First-principles data

4H-silicon carbide (P63mc), defect pair of a substitutional arsenic impurity at the silicon site and a substitutional boron impurity at the carbon site (AsSi–BC), 4H polytype, charge +1, spin 1/2, on the quasi-cubic site of C and the quasi-cubic site of Si, about C1 symmetry, nucleus: Si with 3 C at 1.87 to 1.91 Å and 1 B at 1.98 Å, 1.98 Å from the atom with the most spin by PBEsol on HSE06 geometries (remark: probably depends on the cell's size; the isotropic part lacks core polarization) => ²⁹Si isotropic hf coupling (A_xx + A_yy + A_zz)/3 -2.68 MHz, ²⁹Si anisotropic hyperfine parameter b (with A∥ = a + 2b) -7.67 MHz
silicon, defect pair of a substitutional gallium atom and a substitutional platinum atom (GaSi–PtSi), charge 0, spin 1/2, about Cs symmetry, nucleus: Si with 3 Si at 2.34 to 2.36 Å and 1 Ga at 2.39 Å, 4.01 Å from the atom with the most spin by r2SCAN on HSE06 geometries (remark: the isotropic part lacks core polarization) => ²⁹Si isotropic hf coupling (A_xx + A_yy + A_zz)/3 -31.8 MHz, ²⁹Si anisotropic hyperfine parameter b (with A∥ = a + 2b) -5.79 MHz